Calculated properties

hydroxylated bixbyite In2O3(111), with 3.4 bridging OH per nm², reaction O-H* + O-GaMe2* → (O)2GaMe* + CH4 (later ligand exchange; following O-H* + GaMe3 → O-GaMe2* + CH4; the grafted Ga is bonded to one O and one OH of the surface), 1.78 nm² cell / r2SCAN+rVV10 (remark: may be largely strain) / Ga-O bond length of the newly formed bond in the product: 2.03 Å
Si(100)-(2×1), with one OH and one H on each dimer, and every OH on the same side of the row, reaction O-H* + GaMe3 → O-GaMe2* + CH4 (first ligand exchange), 1.18 nm² cell / r2SCAN+rVV10 / Ga-O bond length of the newly formed bond in the product: 1.86 Å